With rev-vdW-DF2, we obtain for tantalum triselenide(1 0 -2) in P21/m a work function of 5.35 eV. Calculations on SrCrO4 in P21/c with HSE06 yield a complexity factor of the electrons in HSE06 of 3.4, an electron mass in HSE06, in the lightest direction of 6.95 mₑ, an electron mass in HSE06, in the heaviest direction of 14.1 mₑ, a least vertical distance from the electrons' band to the next, near its edge, in HSE06 of 0.00 eV, an assured complexity factor of the electrons in HSE06 of 3.4 and an assured density-of-states mass of the electrons in HSE06 of 13.11 mₑ. Calculations on silicon monoxide in P4/nmm with r²SCAN+rVV10 yield an energy of formation of -1.28 eV/atom. In the lab, SiO (amorphous) shows a formation enthalpy of -445.6 kJ/mol (298 K, recalculated from heats of solution; sublimed and condensed at 900 C, HF solution calorimetry). With an optimally tuned hybrid (PBE-based), we obtain for InMg2AgSe4 in Pmn21 a tuned share of exact exchange at short range of 35.3 % and a spread of the Wannier function that it's tuned on of 2.45 Å².